First-principles data

amorphous SiO2 after drying, with 1.4 free OH/nm² and exposed, strained Si centers, C atom (in C5H5; bonded to H and 2 C; one of 4 alike) of reacted MgCp2 (split into C5H5Mg (on O) and C5H5 (on Si)), areal coverage of 0.69 per square nanometer
functional: HSE06 ΔSCF on r²SCAN+rVV10 geometries
remark: its lab check passed, but had no case like this; one small patch, and a learned potential made the glass; the surface is metastable, as it has a lower form; other products may be lower
core-level C 1s binding energy (from the vacuum level of the adsorbate-free surface, calibrated to one measured line): 290.15 eV